BaBi2O6 (P-31m), at 600 K; r2SCAN meta-GGA; frequency below which phonons contribute 50% of κL in 100 nm grains 53 1/cm; frequency below which phonons contribute 90% of κL in 100 nm grains 217 1/cm
Ba3Ge2B6O16 (P-1), for T = 300 K; r2SCAN meta-GGA; frequency below which phonons contribute 50% of κL in 100 nm grains 68 1/cm; frequency below which phonons contribute 90% of κL in 100 nm grains 265 1/cm
ZnMn2GeO6 (R3), for T = 600 K; r2SCAN+U; frequency below which phonons contribute 50% of κL in 100 nm grains 76 1/cm; frequency below which phonons contribute 90% of κL in 100 nm grains 244 1/cm
Sr2AlVO5 (Ima2), at 600 K; r2SCAN+U; frequency below which phonons contribute 50% of κL in 100 nm grains 73 1/cm; frequency below which phonons contribute 90% of κL in 100 nm grains 431 1/cm
ZnIn2Se4 (P-42m), for T = 600 K; r2SCAN+rVV10; frequency below which phonons contribute 50% of κL in 100 nm grains 43 1/cm; frequency below which phonons contribute 90% of κL in 100 nm grains 80 1/cm
NiTi3V2(PO4)6 (R3), for T = 300 K; r2SCAN+U; frequency below which phonons contribute 50% of κL in 100 nm grains 76 1/cm; frequency below which phonons contribute 90% of κL in 100 nm grains 190 1/cm
Sr2SnN2 (Cmce), for T = 300 K; r2SCAN meta-GGA; frequency below which phonons contribute 50% of κL in 100 nm grains 62 1/cm; frequency below which phonons contribute 90% of κL in 100 nm grains 149 1/cm
Ba4YbRu3O12 (Cm), for T = 600 K; r2SCAN meta-GGA; frequency below which phonons contribute 50% of κL in 100 nm grains 55 1/cm; frequency below which phonons contribute 90% of κL in 100 nm grains 203 1/cm
CsVN2 (Fd-3m), for T = 600 K; r2SCAN meta-GGA; frequency below which phonons contribute 50% of κL in 100 nm grains 219 1/cm; frequency below which phonons contribute 90% of κL in 100 nm grains 459 1/cm
NdMn2O5 (Pbam), for T = 600 K; r2SCAN+U; frequency below which phonons contribute 50% of κL in 100 nm grains 80 1/cm; frequency below which phonons contribute 90% of κL in 100 nm grains 265 1/cm
In2SnSe (I-42d), for T = 300 K; r2SCAN+rVV10; frequency below which phonons contribute 50% of κL in 100 nm grains 36 1/cm; frequency below which phonons contribute 90% of κL in 100 nm grains 90 1/cm
half-Heusler TiNiSn (F-43m), at 300 K; r2SCAN meta-GGA; frequency below which phonons contribute 50% of κL in 100 nm grains 89 1/cm; frequency below which phonons contribute 90% of κL in 100 nm grains 147 1/cm
AgInSnS4 (Imma), for T = 300 K; r2SCAN meta-GGA; frequency below which phonons contribute 50% of κL in 100 nm grains 42 1/cm; frequency below which phonons contribute 90% of κL in 100 nm grains 172 1/cm
LaAs2 (P21/c), for T = 600 K; r2SCAN+rVV10; frequency below which phonons contribute 50% of κL in 100 nm grains 58 1/cm; frequency below which phonons contribute 90% of κL in 100 nm grains 114 1/cm
SrCoAs2O7 (P21/c), for T = 300 K; r2SCAN+U; frequency below which phonons contribute 50% of κL in 100 nm grains 53 1/cm; frequency below which phonons contribute 90% of κL in 100 nm grains 156 1/cm
Ca2ZnN2 (I4/mmm), for T = 600 K; r2SCAN meta-GGA; frequency below which phonons contribute 50% of κL in 100 nm grains 124 1/cm; frequency below which phonons contribute 90% of κL in 100 nm grains 285 1/cm
LiAlGe (F-43m), for T = 600 K; r2SCAN meta-GGA; frequency below which phonons contribute 50% of κL in 100 nm grains 102 1/cm; frequency below which phonons contribute 90% of κL in 100 nm grains 252 1/cm
PbMgF6 (R-3), for T = 600 K; r2SCAN meta-GGA; frequency below which phonons contribute 50% of κL in 100 nm grains 52 1/cm; frequency below which phonons contribute 90% of κL in 100 nm grains 169 1/cm
η-UO3, for T = 300 K; r2SCAN meta-GGA; frequency below which phonons contribute 50% of κL in 100 nm grains 60 1/cm; frequency below which phonons contribute 90% of κL in 100 nm grains 331 1/cm
Sr3FeN3 (Cmcm), at 300 K; r2SCAN meta-GGA; frequency below which phonons contribute 50% of κL in 100 nm grains 69 1/cm; frequency below which phonons contribute 90% of κL in 100 nm grains 163 1/cm
La6MnGe2S14 (P3), for T = 600 K; r2SCAN meta-GGA; frequency below which phonons contribute 50% of κL in 100 nm grains 39 1/cm; frequency below which phonons contribute 90% of κL in 100 nm grains 71 1/cm
Ba3Mn2V4O14F2 (C2/m), for T = 600 K; r2SCAN+U; frequency below which phonons contribute 50% of κL in 100 nm grains 53 1/cm; frequency below which phonons contribute 90% of κL in 100 nm grains 695 1/cm
BaNd2MnS5 (I4/mcm), for T = 300 K; r2SCAN meta-GGA; frequency below which phonons contribute 50% of κL in 100 nm grains 48 1/cm; frequency below which phonons contribute 90% of κL in 100 nm grains 159 1/cm
BaNiTeO6 (P312), at 300 K; r2SCAN+U; frequency below which phonons contribute 50% of κL in 100 nm grains 95 1/cm; frequency below which phonons contribute 90% of κL in 100 nm grains 269 1/cm
TbAsSe (Pnma), for T = 600 K; r2SCAN meta-GGA; frequency below which phonons contribute 50% of κL in 100 nm grains 81 1/cm; frequency below which phonons contribute 90% of κL in 100 nm grains 146 1/cm
CsPrZnTe3 (Cmcm), for T = 300 K; r2SCAN+rVV10; frequency below which phonons contribute 50% of κL in 100 nm grains 34 1/cm; frequency below which phonons contribute 90% of κL in 100 nm grains 109 1/cm
AgZnIrF6 (P-31c), for T = 300 K; r2SCAN meta-GGA; frequency below which phonons contribute 50% of κL in 100 nm grains 43 1/cm; frequency below which phonons contribute 90% of κL in 100 nm grains 148 1/cm
Ag4SnP10 (R3m), for T = 600 K; r2SCAN meta-GGA; frequency below which phonons contribute 50% of κL in 100 nm grains 40 1/cm; frequency below which phonons contribute 90% of κL in 100 nm grains 142 1/cm
CrW3S8 (P-6m2), for T = 300 K; r2SCAN+rVV10; frequency below which phonons contribute 50% of κL in 100 nm grains 113 1/cm; frequency below which phonons contribute 90% of κL in 100 nm grains 161 1/cm
Ba3Ag2S4 (C2/m), for T = 300 K; r2SCAN+rVV10; frequency below which phonons contribute 50% of κL in 100 nm grains 45 1/cm; frequency below which phonons contribute 90% of κL in 100 nm grains 118 1/cm
CaTaO2N (Pmc21), for T = 600 K; r2SCAN meta-GGA; frequency below which phonons contribute 50% of κL in 100 nm grains 82 1/cm; frequency below which phonons contribute 90% of κL in 100 nm grains 653 1/cm
Ba3Zr2TiO9 (P-3m1), at 600 K; r2SCAN meta-GGA; frequency below which phonons contribute 50% of κL in 100 nm grains 144 1/cm; frequency below which phonons contribute 90% of κL in 100 nm grains 284 1/cm